Simulation summary

Task: estimate the GGA-PBEsol result for the (11-20) face of MoZr2HfC4 [R3m, rhombohedral] (8.1 Å film).
Answer: surface formation energy 3.25 J/m²